First-principles data

BiAs2S4 in P1 was studied in r2SCAN + SOC (remark: The undoped crystal's own electrons and holes change the coefficient by 10 μV/K or more up to 10¹⁸ per cm³ at 900 K, and the second set's often at heavier doping and lower temperature too. Those values hang on the gap, and on giving electrons and holes the same relaxation time. r2SCAN usually makes a gap too narrow. HSE06 gives these bands a gap of 1.36 eV), where its undoped Seebeck coefficient at 600 K equals -218 μV/K and its undoped Seebeck coefficient at 900 K equals -186 μV/K. C22H12MnO8 in P-1 was studied in r2SCAN+rVV10 and HSE06, where its ε∞ equals 3.27, its ionic contribution to the dielectric constant equals 1.28, its refractive index n equals 1.81, its linear birefringence equals 0.531, its reflectance in the transparent region below the gap equals 0.083 and its electronic polarisability equals 42.3 Å³ per formula unit. calcium tungsten oxide (Ca2W3O8) in Cm was studied in r2SCAN meta-GGA (remark: signs depend on the cell's orientation), where its second-order NLO tensor element d32 equals 13.9 pm/V, its second-order NLO tensor element d13 equals -13.5 pm/V, its second-order NLO tensor element d31 equals 7.71 pm/V, its second-order NLO tensor element d33 equals 6.88 pm/V, its second-order NLO tensor element d11 equals -2.56 pm/V and its second-order NLO tensor element d12 equals -1.87 pm/V. Within r2SCAN meta-GGA, calcium indium nitride (Ca3InN3) in Cmcm (temperature: 300 K) is found to have a lattice thermal conductivity of 5.3 W/mK, an isotopically pure lattice thermal conductivity of 5.4 W/mK, a lattice thermal conductivity κL for 100 nm grains of 3.3 W/mK, a thermal diffusivity due to phonons of 2.6 mm²/s, a constant-volume volumetric heat capacity ρc_v of 2.05 MJ/(m³ K) and a Cv-weighted anharmonic phonon linewidth as % of frequency of 2.1. SrNi2Al9 intermetallic in P6/mmm was studied in r2SCAN meta-GGA, where its plasma frequency equals 4.2 eV, its Fermi velocity vF (rms) equals 0.64 ×10⁶ m/s, its electron–phonon coupling-weighted log-average phonon energy ħω_log equals 19 meV, its coupling-weighted RMS phonon energy equals 25 meV, its electron-phonon coupling constant λ times mean square phonon energy equals 210 meV² and its phonon energy at which the cumulative electron-phonon coupling λ(ω) reaches half its total equals 22 meV. Within r2SCAN meta-GGA, BaAgSF in P4/nmm is found to have a mean Ag on-site force constant of 36 N/m, a mean Ba on-site force constant of 96 N/m, a mean S on-site force constant of 72 N/m and a mean F on-site force constant of 63 N/m. Electrons in ErBi intermetallic in Fm-3m was studied in HSE06 hybrid DFT, where its maximum S²σ/τ at 300 K equals 1.1 ×10¹⁰ W/(m K² s), its maximum S²σ/τ at 600 K equals 4.2 ×10¹⁰ W/(m K² s) and its maximum S²σ/τ at 900 K equals 9.3 ×10¹⁰ W/(m K² s). Within r2SCAN+rVV10 and r2SCAN, Bi2ZnF12 in P-1 is found to have a strongest IR peak position of 517 1/cm, an absolute infrared intensity of the most intense band of 400 km/mol, a total integrated IR intensity of 2591 km/mol and a max. polar LO freq. of 616 1/cm. Within r2SCAN meta-GGA, Li3Zn2SbO6 in C2/m is found to have a phonon free energy Fph(50 K) of 63 meV atom⁻¹, a phonon free energy Fph(100 K) of 61 meV atom⁻¹, a phonon free energy Fph(200 K) of 53 meV atom⁻¹, a phonon free energy Fph(298 K) of 37 meV atom⁻¹, a phonon free energy Fph(600 K) of -49 meV atom⁻¹ and a phonon free energy Fph(1000 K) of -220 meV atom⁻¹. Within r2SCAN meta-GGA, yttrium silver antimonide (YAgSb2) in P4/nmm is found to have a Drude plasma frequency in the a direction of 5.5 eV and an ωp (E ∥ c) of 2.0 eV. strontium iron aluminum oxide (Sr2FeAlO6) in P4/mmm was studied in r2SCAN+U (remark: may be too low, without LO-TO splitting), where its frequency of the highest phonon mode equals 714 1/cm. Within r2SCAN+rVV10 and r2SCAN, Ba2GeTe2F2 in P-4m2 is found to have a Fröhlich α (electrons) of 1.50, a conduction-band polaron binding energy of 33 meV, a polaronic electron mass of 0.42 m₀, a hole polaron coupling constant (Froehlich alpha) of 2.30, a hole polaron stabilization energy of 52 meV and a polaron-renormalised hole mass of 1.2 m₀. Within r2SCAN+rVV10, aluminum tantalum sulfide (AlTaS4) in P2/m (remark: has imaginary modes; without LO-TO splitting) is found to have a highest-frequency Γ mode without LO–TO splitting of 417 1/cm. hafnium vanadium germanide (HfVGe) in P4/nmm was studied in r2SCAN meta-GGA, where its dν/dP of the highest-wavenumber mode equals 3.0 cm-1/GPa, its Grüneisen parameter γi of the highest-wavenumber mode equals 1.36, its γ_min for phonon modes with ω ≥ 50 cm-1 equals 1.2 and its bulk modulus B equals 145 GPa. strontium platinum oxide (SrPt2O6) in P-31m was studied in r2SCAN meta-GGA, where its calculated E_gap with SO coupling equals 0.00 eV. Holes in CuNbO3 in P21/c was studied in HSE06 + SOC, where its Seebeck coefficient at 300 K and a carrier concentration of 1e+18 cm⁻³ equals 711 μV/K, its Seebeck coefficient at 300 K and a carrier concentration of 1e+19 cm⁻³ equals 513 μV/K, its Seebeck coefficient at 300 K and a carrier concentration of 1e+20 cm⁻³ equals 316 μV/K and its Seebeck coefficient at 300 K and a carrier concentration of 1e+21 cm⁻³ equals 135 μV/K. calcium magnesium sulfide (CaMg5S6) in C2/m was studied in r2SCAN meta-GGA, where its specific isochoric heat capacity cv at T = 298 K equals 0.765 J/(g K). Within r2SCAN meta-GGA, GaAl7N8 in Cm (remark: signs depend on the cell's orientation) is found to have an electrooptic constant r42 of -0.09 pm/V, an electrooptic constant r33 of 0.07 pm/V, an electrooptic constant r13 of 0.00 pm/V and an electrooptic constant r51 of 0.00 pm/V. Sn3TeSe8 in R-3m was studied in r2SCAN+rVV10 (remark: may be too low, without LO-TO splitting), where its frequency of the highest phonon mode equals 255 1/cm. Within r2SCAN meta-GGA, barium strontium fluoride (BaSr2F6) in I4/mmm is found to have an ε∞ of 2.21, an ionic contribution to the dielectric constant of 4.91, a refractive index n of 1.48, a linear birefringence of 0.002, a reflectance in the transparent region below the gap of 0.038 and an electronic polarisability of 10.7 Å³ per formula unit. Within HSE06 + SOC, holes in Bi2MgTe4 in R-3m is found to have a Seebeck coefficient at 600 K and a carrier concentration of 1e+18 cm⁻³ of 75 μV/K, a Seebeck coefficient at 600 K and a carrier concentration of 1e+19 cm⁻³ of 325 μV/K, a Seebeck coefficient at 600 K and a carrier concentration of 1e+20 cm⁻³ of 174 μV/K and a Seebeck coefficient at 600 K and a carrier concentration of 1e+21 cm⁻³ of 110 μV/K. inverse perovskite LiBaH3 was studied in r2SCAN meta-GGA, where its frequency of the highest phonon mode equals 1085 1/cm, its highest Γ-point LO phonon wavenumber equals 993 1/cm, its first moment of the normalized phonon density of states equals 557 1/cm, its first-moment Debye temperature equals 1068 K, its largest gap in the phonon spectrum equals 155 1/cm and its ZPE equals 103.6 meV atom⁻¹. Electrons in In2GeS4 in Pnma was studied in r2SCAN + SOC (remark: The undoped crystal's own electrons and holes change the coefficient by 10 μV/K or more up to 10¹⁸ per cm³ at 900 K, and the second set's often at heavier doping and lower temperature too. Those values hang on the gap, and on giving electrons and holes the same relaxation time. r2SCAN usually makes a gap too narrow. HSE06 gives these bands a gap of 1.30 eV), where its maximum S²σ/τ at 300 K equals 2.4 ×10¹⁰ W/(m K² s), its maximum S²σ/τ at 600 K equals 8.6 ×10¹⁰ W/(m K² s) and its maximum S²σ/τ at 900 K equals 17 ×10¹⁰ W/(m K² s). Within HSE06 + SOC, holes in Be4TeO7 in F-43m is found to have a maximum S²σ/τ at 300 K of 28 ×10¹⁰ W/(m K² s), a maximum S²σ/τ at 600 K of 46 ×10¹⁰ W/(m K² s) and a maximum S²σ/τ at 900 K of 50 ×10¹⁰ W/(m K² s). Holes in ilmenite-type TlSbO3 in R-3 was studied in HSE06 + SOC, where its maximum PF/τ at 300 K with a Seebeck coefficient of at least 100 μV/K in magnitude equals 3.5 ×10¹⁰ W/(m K² s) and its maximum PF/τ at 600 K with a Seebeck coefficient of at least 100 μV/K in magnitude equals 11 ×10¹⁰ W/(m K² s). Within HSE06 + SOC, electrons in WMoS4 in P-6m2 is found to have a maximum S²σ/τ at 300 K of 15 ×10¹⁰ W/(m K² s), a maximum S²σ/τ at 600 K of 44 ×10¹⁰ W/(m K² s) and a maximum S²σ/τ at 900 K of 71 ×10¹⁰ W/(m K² s). Li2CuO2 in Immm was studied in r2SCAN meta-GGA, where its calculated smallest direct gap equals 1.81 eV. Au4Al intermetallic in P213 was studied in r2SCAN meta-GGA, where its critical temperature for superconductivity with Coulomb parameter μ* = 0.10 equals 2.0 K and its critical temperature for superconductivity with Coulomb parameter μ* = 0.16 equals 0.97 K. Within r2SCAN+U, silver copper iron oxide (Ag2CuFeO4) in P2/m is found to have a Cu–O nearest-neighbor distance of 2.00 Å, a Fe–O nearest-neighbor distance of 2.02 Å and an Ag–O nearest-neighbor distance of 2.07 Å. Within r2SCAN+U, yttrium magnesium vanadium oxide (Y4MgV3O12) in P-1 is found to have a phonon free energy Fph(50 K) of 66 meV atom⁻¹, a phonon free energy Fph(100 K) of 65 meV atom⁻¹, a phonon free energy Fph(200 K) of 58 meV atom⁻¹, a phonon free energy Fph(298 K) of 43 meV atom⁻¹, a phonon free energy Fph(600 K) of -39 meV atom⁻¹ and a phonon free energy Fph(1000 K) of -203 meV atom⁻¹. zirconium palladium indium antimonide (Zr2Pd2InSb) in I-42d (temperature: 600 K) was studied in r2SCAN meta-GGA, where its upper cut-off frequency enclosing 50% of the integrated spectral thermal conductivity κ(ω) equals 58 1/cm and its upper cut-off frequency enclosing 90% of the integrated spectral thermal conductivity κ(ω) equals 140 1/cm. lutetium zinc oxide (Lu2ZnO4) in C2/m was studied in r2SCAN meta-GGA, where its mean atomic volume equals 13.3 Å3/atom.